First-principles data

ZrAsBr [P3m1, trigonal], 2D slab, 2 ML / PBE+D3(BJ) (remark: doubtful) / electron affinity 3.6 eV